Simulation summary

[PBEsol] In4AsSb3 (space group C2/m, no. 12): bulk modulus K = 59 GPa
[LDA] IrCo6 (space group P-6m2, no. 187): electronic DOS in a window of about ±0.4 eV centered on the Fermi energy = 1.099 states/eV per atom, spin polarisation of the electronic states near the Fermi level = -27.77 %, largest on-site spin moment = 1.680 μ_B
[WC] Rh2Pt (100) (space group I4/mmm, no. 139), 5.4 Å film (remark: doubtful: it includes the strain energy of another functional's geometry): E_surf = 2.8 J m⁻²
[r2SCAN] Ba3Tb2O5Cl2 (space group I4/mmm, no. 139), substitutional Lu on the Tb site, 1 in 4: total spin magnetic moment of the cell = 18 μ_B, largest on-site spin moment = 5.837 μ_B
[r2SCAN] Pt3Cu (110) (space group P4/mmm, no. 123), 5.8 Å film: electronic DOS in a window of about ±0.2 eV centered on the Fermi energy = 1.208 states/eV per atom
[HSE06] orthorhombic AgInSe2 (100), 7.3 Å film: E_surf = 0.3 J m⁻²
[PBEsol+DMFT] L12 TiPt3: largest paramagnetic-state d-shell local moment at long times = 0.104 μ_B, largest instantaneous d-shell magnetic moment = 1.554 μ_B
[MS1] NiTe2V2O10 (space group P-1, no. 2): largest on-site spin moment = 1.627 μ_B
[r2SCAN] TaRh (space group P4/nmm), (001) surface, 11.9 Å film: E_surf = 3.0 J m⁻²
[HSE12] SrHN (space group Cmcm): calculated maximum gap around the Fermi energy = 2.744 eV, calculated highest occupied to lowest unoccupied eigenvalue gap = 2.744 eV
[PBEsol] CaCl2-type PtO2 (001), 4.7 Å film: E_surf = 2.5 J m⁻²
[r2SCAN] Ta2AlC MAX phase (11-20), 6.1 Å film (remark: doubtful): electronic DOS in a window of about ±0.2 eV centered on the Fermi energy = 0.461 states/eV per atom
[PBEsol] ScSeS (space group C2/m), (001) surface, 20.2 Å film: electron affinity (EA) = 4.6 eV
[r2SCAN+SOC] CuHgSI (space group Pna2_1, no. 33) (remark: doubtful: it includes the strain energy of another functional's geometry): E_form = -0.4 eV per atom
[r2SCANh] chalcopyrite CuAlS2, substitutional B on the Al site, 12.5% B: calculated maximum gap around the Fermi energy = 3.022 eV, calculated highest occupied to lowest unoccupied eigenvalue gap = 3.022 eV [lab value: undoped CuAlS2 (chalcopyrite, I-42d): band gap = 3.5 eV (298 K)]
[rVV10] WMoS2Te2 (space group R3m), Bi substituting for S (next to 3 Mo), 1 in 8 (remark: doubtful: the moment doesn't fit the electron count, so bands are partly filled on this k-mesh): calculated highest occupied to lowest unoccupied eigenvalue gap = 0.000 eV